Calculated properties

Ru in P63/mmc, Al-F pair (Al on Ru's site and F off-centre on a vacant Ru site), 96-site supercell, 1.86 Å apart, on lattice sites 2.65 Å apart, sharing 2 host neighbours, F beside 2 Ru; r²SCAN; shortest F-Ru distance 2.19 Å; displacement of F off the lattice site 0.96 Å